We ran PBEsol on HSE06 geometries on a substitutional palladium impurity at the magnesium site in rock-salt MgO (charge +1, spin 1/2, about D4h symmetry, nucleus: Mg with 6 O at 2.07 to 2.15 Å, 3.01 Å from the atom with the most spin, mean of 8 alike) and found that its quadrupole coupling eQVzz/h of ²⁵Mg is 1.71 MHz and its net spin on the atom (in its Voronoi cell) is -0.001 electrons.